First-principles data

| Compound | Case | Functional | Remark | Result |
|---|---|---|---|---|
| Si(100)-2×1 surface saturated with H–Si–Si–OH dimers, all oriented the same way within a row | F atom (bonded to Si of the surface; one of 2 alike) of reacted F2 (split into 2 × F (on Si)), at a coverage of 0.85/nm² | PBEsol ΔSCF on r2SCAN+rVV10 geometries | other products may be lower | F 1s core ionization energy (relative to the vacuum level of the surface with no adsorbate, calibrated using one experimental peak) 690.00 eV |
| F/a-Al<sub>2</sub>O<sub>3</sub> at 7.2 F atoms nm⁻² | surface F atom (bonded to Al, and to Zr of the adsorbate; 0.3 Å above the adsorbate-free surface's top heavy atom) beside intact adsorbed ZrCl4, at a coverage of 0.90/nm² | PBEsol ΔSCF on r2SCAN+rVV10 geometries | its lab check passed, but had no case like this; one small patch, and a learned potential made the glass; the surface is metastable, as it has a lower form; a bond of the surface opens | F 1s core ionization energy (relative to the vacuum level of the surface with no adsorbate, calibrated using one experimental peak) 691.71 eV |
| bare amorphous InGaZnO4 | F atom (bonded to Xe, and to Ga of the surface) of intact adsorbed XeF2, coverage 0.86 per nm² | r2SCAN ΔSCF on r2SCAN+rVV10 geometries | its lab check passed, but had no case like this; one small patch, and a learned potential made the glass; at best metastable, as a reacted form is lower; less sure, as electrons probably drifted into a level that the hole pulls down | F 1s core ionization energy (relative to the vacuum level of the surface with no adsorbate, calibrated using one experimental peak) 691.18 eV |
| hydroxylated (-111) surface of monoclinic HfO<sub>2</sub> with 2.3 terminal and 2.3 bridging OH groups per nm² | F atom (in ClF, which has no bond to the surface; bonded to Cl; accepting an H bond from O) of reacted ClF3 (split into ClF2 (on Hf) and F (on Hf)), at a coverage of 0.76/nm² | HSE06 ΔSCF on r2SCAN+rVV10 geometries | its lab check passed, but had no case like this; other products may be lower; less sure, as electrons probably drifted into a level that the hole pulls down | F 1s core ionization energy (relative to the vacuum level of the surface with no adsorbate, calibrated using one experimental peak) 690.39 eV |
| bare Ru(0001) | F atom (bonded to Hf) of intact adsorbed HfF4, coverage 0.99 per nm² | RPBE ΔSCF on r2SCAN+rVV10 geometries | its lab check passed, but had no case like this | binding energy E<sub>b</sub> of the fluorine 1s level with respect to the Fermi energy after calibration to one experimental line 684.34 eV |
| dried amorphous SiO2, with strained, exposed Si and 1.4 free OH per nm² | F atom (in ClF; bonded to Cl) of reacted ClF3 (split into ClFO (with O from the slab, with no bond to the surface) and 2 × F (on Si)), coverage 0.69 per nm² | PBEsol ΔSCF on r2SCAN+rVV10 geometries | its lab check passed, but had no case like this; one small patch, and a learned potential made the glass; the surface is metastable, as it has a lower form; other products may be lower; less sure, as electrons probably drifted into a level that the hole pulls down | F 1s core ionization energy (relative to the vacuum level of the surface with no adsorbate, calibrated using one experimental peak) 692.58 eV |
| clean (110) surface of tungsten | F atom (in F5Mo; bonded to Mo) of the adsorbed product of the step MoF6 → MoF5* + F*, at a coverage of 0.88/nm² | r2SCAN ΔSCF on r2SCAN+rVV10 geometries | its lab check passed, but had no case like this; the product may have lower forms | binding energy E<sub>b</sub> of the fluorine 1s level with respect to the Fermi energy after calibration to one experimental line 682.58 eV |
| bare AlN(10-10) | F atom (bonded to Al of the surface; F-surface Al 1.66 Å) of reacted NF3 (split into N (on N) and 3 × F (on Al)), coverage 1.08 per nm² | HSE06 ΔSCF on r2SCAN+rVV10 geometries | its lab check passed, but had no case like this; other products may be lower | F 1s core ionization energy (relative to the vacuum level of the surface with no adsorbate, calibrated using one experimental peak) 688.25 eV |
| distorted, bare (100) slab of cubic TaN | F atom (in F6Mo; bonded to Mo; one of 2 alike) of reacted MoF6 (split into F5Mo (on N and Ta) and F (on Ta)), at a coverage of 0.65/nm² | PBEsol ΔSCF on r2SCAN+rVV10 geometries | its lab check passed, but had no case like this; the thin slab distorts; the surface is metastable, as it has a lower form; the slab is probably too thin, so it may be 0.4 eV off; other products may be lower | binding energy E<sub>b</sub> of the fluorine 1s level with respect to the Fermi energy after calibration to one experimental line 683.58 eV |
| β-Si3N4(0001) with 6.0 NH2 and 6.0 NH per nm² | F atom (bonded to Cl; accepting an H bond from N; one of 3 alike) of intact adsorbed ClF3, coverage 0.67 per nm² | r2SCAN ΔSCF on r2SCAN+rVV10 geometries | its lab check passed, but had no case like this; at best metastable, as a reacted form is lower; less sure, as electrons probably drifted into a level that the hole pulls down | F 1s core ionization energy (relative to the vacuum level of the surface with no adsorbate, calibrated using one experimental peak) 688.01 eV |
| clean (111) surface of copper | F atom (in F3Ge; bonded to Ge, and to Cu of the surface; one of 2 alike) of reacted GeF4 (split into F3Ge (on Cu) and F (on Cu)), at a coverage of 1.14/nm² | RPBE ΔSCF on r2SCAN+rVV10 geometries | its lab check passed, but had no case like this; other products may be lower | binding energy E<sub>b</sub> of the fluorine 1s level with respect to the Fermi energy after calibration to one experimental line 684.05 eV |
| TiO<sub>2</sub>(101) (anatase, clean surface) | F atom (in F5Mo; bonded to Mo; F-Mo 1.81 Å; one of 2 alike) of reacted MoF6 (split into F5Mo (on O and Ti) and F (on Ti)), at a coverage of 0.86/nm² | HSE06 ΔSCF on r2SCAN+rVV10 geometries | its lab check passed, but had no case like this; other products may be lower; less sure, as electrons probably drifted into a level that the hole pulls down | F 1s core ionization energy (relative to the vacuum level of the surface with no adsorbate, calibrated using one experimental peak) 691.39 eV |
| bare C54-TiSi2(001) | F atom (bonded to W; F-W 1.90 Å) of intact adsorbed WF6, coverage 0.64 per nm² | RPBE ΔSCF on r2SCAN+rVV10 geometries | its lab check passed, but had no case like this; the thin slab distorts; the surface is metastable, as it has a lower form; at best metastable, as a reacted form is lower | binding energy E<sub>b</sub> of the fluorine 1s level with respect to the Fermi energy after calibration to one experimental line 682.93 eV |
| bare Rh(111) | F atom (bonded to C) of intact adsorbed CF, coverage 1.01 per nm² | RPBE ΔSCF on r2SCAN+rVV10 geometries | its lab check passed, but had no case like this | binding energy E<sub>b</sub> of the fluorine 1s level with respect to the Fermi energy after calibration to one experimental line 685.80 eV |
| gaseous bromine trifluoride (BrF3) | F atom (bonded to Br; F-Br 1.74 Å), isolated molecule | HSE06 ΔSCF on r2SCAN+rVV10 geometries | - | F 1s core ionization energy (vacuum-level reference, calibrated using one measured peak) 693.95 eV; E<sub>B</sub>(F 1s) − E<sub>B</sub>(F 1s, F bonded to H in HF gas) -0.36 eV |
| clean (110) surface of molybdenum | F atom (bonded to W, and to Mo of the surface; one of 3 alike) of intact adsorbed WF6, at a coverage of 0.89/nm² | PBEsol ΔSCF on r2SCAN+rVV10 geometries | its lab check passed, but had no case like this; partly dissociated, with a bond stretched by over 18%; at best metastable, as a reacted form is lower | binding energy E<sub>b</sub> of the fluorine 1s level with respect to the Fermi energy after calibration to one experimental line 684.84 eV |
| fluorinated wurtzite ZnO(10-10), with 11.9 F per nm² | surface F atom (bonded to 3 Zn; 3.2 Å below the adsorbate-free surface's top heavy atom) beside reacted HCOOH (split into CHO2 (on Zn) and H (on O)), coverage 0.75 per nm² | HSE06 ΔSCF on r2SCAN+rVV10 geometries | its lab check passed, but had no case like this; the surface is metastable, as it has a lower form; other products may be lower | F 1s core ionization energy (relative to the vacuum level of the surface with no adsorbate, calibrated using one experimental peak) 691.37 eV |
| bare, unpassivated NiSi(010) (space group No. 62, Pnma setting, b shortest) | F atom (bonded to Si of the surface) of reacted CF2 (split into CF (on Ni and Si) and F (on Si)), at a coverage of 0.89/nm² | RPBE ΔSCF on r2SCAN+rVV10 geometries | its lab check passed, but had no case like this; the thin slab distorts; the surface is metastable, as it has a lower form; other products may be lower | binding energy E<sub>b</sub> of the fluorine 1s level with respect to the Fermi energy after calibration to one experimental line 684.91 eV |
| clean monoclinic ZrO<sub>2</sub>(-111) surface | F atom (bonded to Zr of the surface) of reacted HF (split into F (on Zr) and H (on O)), at a coverage of 0.75/nm² | PBEsol ΔSCF on r2SCAN+rVV10 geometries | its lab check passed, but had no case like this; other products may be lower | F 1s core ionization energy (relative to the vacuum level of the surface with no adsorbate, calibrated using one experimental peak) 689.03 eV |
| clean RuAl(110) surface | F atom (in C4F3; bonded to C; F-C 1.31 Å; one of 2 alike) of reacted hexafluorobutadiene (split into 3 × F (on Al and Ru) and C4F3 (on Al and Ru)), at a coverage of 1.00/nm² | PBEsol ΔSCF on r2SCAN+rVV10 geometries | its lab check passed, but had no case like this; other products may be lower | binding energy E<sub>b</sub> of the fluorine 1s level with respect to the Fermi energy after calibration to one experimental line 687.50 eV |